First-principles data

Calculations on the Sc-Ta-Rh compound Sc₃TaRh₄ [P4/mmm] with r2SCAN yield an unscreened plasma frequency of 4.38 eV, a v_F,rms of 4.65 ×10⁵ m/s, a product of electrical resistivity ρ and carrier mean free path λ of 12.6 ×10⁻¹⁶ Ω m², a minimum plasma frequency of 3.88 eV, an ω_p,max of 5.23 eV and an electrical resistivity times electron mean free path (ρ·λ) for transport along the best axis of 9.71 ×10⁻¹⁶ Ω m².

Calculations on Zr2Pt3Au3 [R32] with r2SCAN yield an unscreened free-carrier plasma energy ħω_p of 3.36 eV, a smallest principal value of unscreened ħω_p of 3.15 eV, a lowest plasmon energy ħω_pl of 11.47 eV, a solar absorptivity of the opaque material of 47 %, a visible transmittance T_vis at a film thickness of 10 nm of 21 % and a bandwidth of hyperbolic dispersion of 0.00 eV.

Calculations on RbVF₄·2H₂O [C2/c] with r2SCAN+U yield a shear modulus μ of 10.7 GPa, a Young's modulus (Y) of 28.2 GPa, a Poisson's ratio ν of 0.31, a density of 2.93 g/cm^3, a bulk modulus of 23.2 GPa and a universal elastic anisotropy index of 0.74.

With r2SCAN, we obtain for the Fe-Ni compound Fe₂Ni [Pnma] a net magnetization of 2.14 T and a spin polarization at E_F of -57 %.

With r2SCAN+rVV10, we obtain for VSb [Pmma] an orbital-resolved DOS at E_F for V 3d (eV⁻¹ per V atom) of 0.85, an orbital-resolved DOS at E_F for Sb 5s (eV⁻¹ per Sb atom) of 0.032 and an orbital-resolved DOS at E_F for Sb 5p (eV⁻¹ per Sb atom) of 0.35.

With r2SCAN, we obtain for Ir₂BaGeB [I4mm] a V_zz at the Ba nucleus of -16.4 ×10²¹ V/m², an electric field gradient asymmetry η at the barium nucleus of 0.00, an absolute value of eQV_zz/h at the barium nucleus of 93.8 MHz, a frequency of the uppermost Ba NQR line of 46.9 MHz, a V_zz at the Ge nucleus of -5.86 ×10²¹ V/m² and an electric field gradient asymmetry η at the germanium nucleus of 0.00.

Calculations on Ba2CeSbO6 [C2/m] with r2SCAN+U yield an average net Bader charge per Ba atom of 1.58 e, an average net Bader charge per Ce atom of 2.09 e, an average net Bader charge per Sb atom of 3.03 e and an average net Bader charge per O atom of -1.38 e.

With r2SCAN, we obtain for TiFe₂B₄ (titanium iron boride) [Immm] a Re(ε) at 633 nm of 3.1 and an imaginary part of the dielectric constant at a wavelength of 633 nm of 21.

With r2SCAN+rVV10, we obtain for the Fr-Na-In-Bi compound Fr₂NaInBi₂ [Ibam] an average net Bader charge per Fr atom of 0.66 e, an average net Bader charge per Na atom of 0.79 e, an average net Bader charge per In atom of 0.31 e and an average net Bader charge per Bi atom of -1.21 e.

Calculations on ScZr₃C₄ (scandium zirconium carbide) [P2/c] with r2SCAN yield a ρλ along the worst axis of 14.3 ×10⁻¹⁶ Ω m².

With r2SCAN, we obtain for the Zr-W-Al compound Zr₂WAl₃ [R3̄m] a NN Al–Al separation of 2.66 Å, a nearest-neighbour bond length d(W–Al) of 2.67 Å and a nearest-neighbour bond length d(Zr–Al) of 3.10 Å.

Calculations on the Y-Ga-Sn compound Y₄Ga₃Sn [Pmm2] with r2SCAN yield a volume per atom of 24.8 Å³ per atom.

With r2SCAN, we obtain for the Ba-Pt-Ga compound Ba₃Pt₂Ga₂ [Immm] a formation enthalpy of -0.75 eV/atom.

With r2SCAN shifted to the HSE06 gap, we obtain for MgNb₄O₁₀ (magnesium niobium oxide) [P1] a RI at 589 nm (19° from the c axis) of 2.52, a real part of the refractive index at 589 nm with the electric field 43° off the a axis of 2.84 and a n(589 nm) at 30° from the b axis of 3.06.

Calculations on Rb₂Cs₂Sb₂O₅ [Cm] with r2SCAN+rVV10 yield an effective mass of holes at 16° to the a-axis of 2.5 m_0, a m*_h,b of 5.1 m_0 and a hole effective mass at 16 degrees from the direction perpendicular to the ab plane of 5.8 m_0.

Calculations on the Nb-Ni-Zn compound NbNi₄Zn₅ [P4/mmm] with r2SCAN yield a V_zz at the Nb nucleus of 6.77 ×10²¹ V/m², an electric field gradient asymmetry η at the niobium nucleus of 0.00, an absolute value of eQV_zz/h at the niobium nucleus of 52.4 MHz and a frequency of the uppermost Nb NQR line of 8.73 MHz.

Calculations on Fr₂KVF₆ (francium potassium vanadium fluoride) [R3̄m] with r2SCAN+U yield an E above hull of 0.0 meV/atom, a density of 5.65 g/cm^3 and a heat of formation with spin-orbit effects included of -3.163 eV/atom.

Calculations on Ru₃Hf₃Ge₂Si [P6̄2m] with r2SCAN yield an imaginary part of the interband dielectric function at 3 eV of 20 and an imaginary part of the interband dielectric function at 5 eV of 10.

Calculations on the Mg-Ir-In compound MgIr₃In₂ [P4/mmm] with r2SCAN yield an occupation n_5d per Ir atom of 8.3, an iridium 5d band centre (filled states only, Fermi level at zero) of -2.49 eV, an occupation n_5s per In atom of 1.0, an indium 5s band centre (filled states only, Fermi level at zero) of -7.05 eV, an occupation n_5p per In atom of 2.2 and an indium 5p band centre (filled states only, Fermi level at zero) of -4.45 eV.

With r2SCAN, we obtain for Ti2Mn2Rh2GeSi [P-4m2] a K/G of 1.85, a P-wave velocity V_P of 6.92 km/s, a S-wave velocity V_S of 3.88 km/s, an average speed of sound of 4.32 km/s, a Debye temperature T_D of 549 K and a minimum lattice thermal conductivity of 1.5 W/(m·K).

Calculations on the Zr-Nb compound ZrNb₃ [Cmcm] with r2SCAN yield a formation enthalpy of 0.08 eV/atom.

With r2SCAN shifted to the HSE06 gap, we obtain for AgPdF₄ (silver palladium fluoride) [C2/c] a n(589 nm) at 12° from the b axis of 2.53, a real part of the refractive index at 589 nm with the electric field 33° off the a axis of 2.89 and a RI at 589 nm (9° from the c axis) of 3.18.

With r2SCAN+rVV10 shifted to the HSE06 gap, we obtain for C₁₂H₂₀Cl₂ORuS [P1̄] a real part of the refractive index at 589 nm with the electric field 58° off the a axis of 1.78, a n(589 nm) at 31° from the b axis of 1.81 and a RI at 589 nm (38° from the c axis) of 1.88.

Calculations on Li₂BeH₄ (lithium beryllium hydride) [P2₁/c] with r2SCAN yield a shear modulus μ of 18.2 GPa, a Young's modulus (Y) of 45.2 GPa, a Poisson's ratio ν of 0.24, a density of 0.76 g/cm^3, a bulk modulus of 28.5 GPa and a universal elastic anisotropy index of 0.65.